{"compound": "Ru6CoAl", "space_group": "No. 200", "method": "r2SCAN meta-GGA", "density of states within about 0.2 eV of the Fermi level [states/eV per atom]": 1.148, "spin polarisation near the Fermi level [%]": -0.77, "largest spin moment on one atom [μB]": 1.997}
{"compound": "Sr3TiFe2O9", "space_group": "P4/mmm", "system": "-0.8% uniaxial strain along [110]", "method": "TASK", "density of states within about 0.4 eV of the Fermi level [states/eV per atom]": 0.112, "spin polarisation near the Fermi level [%]": 41.75, "largest spin moment on one atom [μB]": 3.610}
{"compound": "Sr2BiSbO2S3", "space_group": "P-1", "system": "P-1 order with 80% unlike pairs", "method": "r2SCAN meta-GGA", "electron effective mass [electron masses]": 0.40}
{"compound": "Cs3RbIr2Cl2Br10", "space_group": "No. 25", "system": "at 4 GPa", "method": "DFT (PBEsol)", "remark": "doubtful: the smearing may have much effect on the result", "magnetic moment [μB per atom]": 0.09}
{"compound": "Ni3Ir2PtCu9", "space_group": "No. 8", "method": "r2SCAN meta-GGA", "computed band gap [eV]": 0.00}
{"compound": "WMoRuNi", "space_group": "No. 25", "system": "+0.8% uniaxial strain along [010]", "method": "DFT (PBEsol)", "density of states within about 0.2 eV of the Fermi level [states/eV per atom]": 0.951, "mean Fermi velocity [10⁵ m/s]": 3.510, "energy relative to the unstrained cell [meV/atom]": 0.985, "uniaxial stress, positive in tension [GPa]": 3.018}
{"compound": "Ba2Sc2O5", "space_group": "P4/mmm", "method": "rigid-ion Morse (force field)", "volume [Å³ per atom]": 15.9}
{"compound": "LuCu4", "space_group": "I4/m", "method": "HSE03", "volume [Å³ per atom]": 14.9}